Calculated properties

orthorhombic CsNi2Se2 in Cmmm, No. 65 by DFT-r2SCAN => largest atomic magnetic moment 0.95 μB, magnetic polarization J 0.00 T, magnitude of the spin polarization at the Fermi level 0.0 %, E(lowest non-FM order) − E(FM) -19 meV per magnetic atom
orthorhombic NaO2 (sodium hyperoxide) in Pnnm, No. 58 by r²SCAN+rVV10 => largest atomic magnetic moment 0.31 μB, magnetic polarization J 0.00 T, E(lowest non-FM order) − E(FM) -10 meV per magnetic atom
FeTiO3 in P-1 by r²SCAN+U => largest atomic magnetic moment 3.42 μB, magnetic polarization J 0.00 T, E(lowest non-FM order) − E(FM) -2 meV per magnetic atom; vs experiment: FeTiO3 (ilmenite, R-3): ordered moment 4 μB (for Fe)
tetragonal ScZrTc in P4/mmm, No. 123 by r²SCAN+rVV10 (remark: the magnetic order is undecided) => largest atomic magnetic moment 0.56 μB, magnetic polarization J 0.00 T, magnitude of the spin polarization at the Fermi level 0.0 %, E(lowest non-FM order) − E(FM) -1.3 meV per magnetic atom
cubic ThRuBi in F-43m, No. 216 by r²SCAN+rVV10 => largest atomic magnetic moment 0.34 μB, magnetic polarization J 0.11 T, magnitude of the spin polarization at the Fermi level 49 %, E(lowest non-FM order) − E(FM) 11 meV per magnetic atom
1T-niobium(IV) telluride by DFT-r2SCAN => largest atomic magnetic moment 0.27 μB, magnetic polarization J 0.00 T, magnitude of the spin polarization at the Fermi level 0.0 %, E(lowest non-FM order) − E(FM) -4 meV per magnetic atom
cubic Y2TcH6 in Fm-3m, No. 225 by DFT-r2SCAN (remark: the magnetic order is undecided) => largest atomic magnetic moment 0.08 μB, magnetic polarization J 0.07 T, magnitude of the spin polarization at the Fermi level 31 %, E(lowest non-FM order) − E(FM) 2 meV per magnetic atom
tetragonal Sc5Tl3 in I4/mcm, No. 140 by DFT-r2SCAN => largest atomic magnetic moment 0.17 μB, magnetic polarization J 0.08 T, magnitude of the spin polarization at the Fermi level 71 %, E(lowest non-FM order) − E(FM) 16 meV per magnetic atom
YFe2B2 in I4/mmm by DFT-PBEsol => largest atomic magnetic moment 0.65 μB, magnetic polarization J 0.00 T, magnitude of the spin polarization at the Fermi level 0.0 %, E(lowest non-FM order) − E(FM) -6 meV per magnetic atom
TiCuBe2 in P4/mmm by r²SCAN+rVV10 (remark: the magnetic order is undecided) => largest atomic magnetic moment 0.60 μB, magnetic polarization J 0.00 T, magnitude of the spin polarization at the Fermi level 0.0 %, E(lowest non-FM order) − E(FM) -1.6 meV per magnetic atom
MnIr4 in I4/m by DFT-r2SCAN => largest atomic magnetic moment 3.54 μB, magnetic polarization J 0.00 T, magnitude of the spin polarization at the Fermi level 0.0 %, E(lowest non-FM order) − E(FM) -109 meV per magnetic atom
cubic Nb6AuAl in Pm-3, No. 200 by DFT-r2SCAN (remark: the magnetic order is undecided) => largest atomic magnetic moment 0.18 μB, magnetic polarization J 0.16 T, magnitude of the spin polarization at the Fermi level 4 %, E(lowest non-FM order) − E(FM) 3 meV per magnetic atom
monoclinic Mg2Zn2Si5P7 in P2, No. 3 by DFT-r2SCAN => largest atomic magnetic moment 0.16 μB, magnetic polarization J 0.00 T, E(lowest non-FM order) − E(FM) -8 meV per magnetic atom
orthorhombic Ba2FeAuO5 in Pmmm, No. 47 by DFT-r2SCAN => largest atomic magnetic moment 3.55 μB, magnetic polarization J 0.40 T, magnitude of the spin polarization at the Fermi level 48 %, E(lowest non-FM order) − E(FM) 12 meV per magnetic atom
trigonal Cr2UO6 in P-31m, No. 162 by DFT-r2SCAN => largest atomic magnetic moment 2.29 μB, magnetic polarization J 0.00 T, E(lowest non-FM order) − E(FM) -50 meV per magnetic atom
tetragonal Ce2MgNi2 in P4/mbm, No. 127 by DFT-r2SCAN (remark: the magnetic order is undecided) => largest atomic magnetic moment 0.50 μB, magnetic polarization J 0.13 T, magnitude of the spin polarization at the Fermi level 34 %, E(lowest non-FM order) − E(FM) 4 meV per magnetic atom
CrBe2 in P63/mmc by DFT-r2SCAN => largest atomic magnetic moment 2.65 μB, magnetic polarization J 0.00 T, E(lowest non-FM order) − E(FM) -369 meV per magnetic atom
cubic ZrCu in Pm-3m, No. 221 by DFT-PBE => largest atomic magnetic moment 0.20 μB, magnetic polarization J 0.13 T, magnitude of the spin polarization at the Fermi level 8 %, E(lowest non-FM order) − E(FM) 2 meV per magnetic atom
hexagonal Laves phase VBe2 by DFT-r2SCAN (remark: the magnetic order is undecided) => largest atomic magnetic moment 0.71 μB, magnetic polarization J 0.00 T, magnitude of the spin polarization at the Fermi level 0.0 %, E(lowest non-FM order) − E(FM) 0.0 meV per magnetic atom
trigonal CsLaHg2Cd2 in P-3m1, No. 164 by DFT-r2SCAN (remark: the magnetic order is undecided) => largest atomic magnetic moment 0.07 μB, magnetic polarization J 0.01 T, magnitude of the spin polarization at the Fermi level 9 %, E(lowest non-FM order) − E(FM) 2 meV per magnetic atom
cubic Cs2MgMnCl6 in Fm-3m, No. 225 by r²SCAN+U => largest atomic magnetic moment 4.53 μB, magnetic polarization J 0.00 T, E(lowest non-FM order) − E(FM) -2 meV per magnetic atom
rhombohedral LuCrSe3 in R3c, No. 161 by r²SCAN+rVV10 => largest atomic magnetic moment 2.95 μB, magnetic polarization J 0.30 T, E(lowest non-FM order) − E(FM) 12 meV per magnetic atom
hexagonal La3Lu2Ge3 in P63/mcm, No. 193 by DFT-r2SCAN => largest atomic magnetic moment 0.17 μB, magnetic polarization J 0.11 T, magnitude of the spin polarization at the Fermi level 16 %, E(lowest non-FM order) − E(FM) 9.5 meV per magnetic atom
trigonal MnVTe2 in P-3m1, No. 164 by r²SCAN+rVV10 => largest atomic magnetic moment 4.37 μB, magnetic polarization J 0.00 T, E(lowest non-FM order) − E(FM) -111 meV per magnetic atom; vs experiment: Mn0.5V0.5Te (alloy, NiAs type, P63/mmc): ordered moment 4.8 μB (for Mn, saturation moment per Mn ion, neutron diffraction)